DFT results

We ran HSE06@PBE on neutral antisite arsenic on the gallium sublattice in GaBAs2 (R3m, #160) (28-atom supercell) and found that its calculated widest DOS gap near the Fermi level E_F is 0.646 eV and its calculated energy gap between occupied and unoccupied states is 0.646 eV. We ran PBE+D3(BJ) on Se substituting for As in Ga2AlP2As (P3m1) (1 in 4) and found that its calculated widest DOS gap near the Fermi level E_F is 1.413 eV and its calculated energy gap between occupied and unoccupied states is 0.000 eV. We ran TPSS on the neutral sulfur vacancy (site 1 of 2) in ordered Al0.5In1.5S3 (R3, #146) (30-atom supercell) and found that its calculated widest DOS gap near the Fermi level E_F is 0.885 eV and its calculated energy gap between occupied and unoccupied states is 0.885 eV. When bismuth incorporated on the germanium sublattice in ordered Sn0.25Ge0.5Si0.25O2 (C2, #5) (1 out of 4) is calculated with HSE06@PBE, the calculated widest DOS gap near the Fermi level E_F is 1.699 eV, the calculated energy gap between occupied and unoccupied states is 1.306 eV, the total spin magnetic moment of the cell is 1 μ_B and the largest single-site spin moment (m_max) is 0.179 μ_B.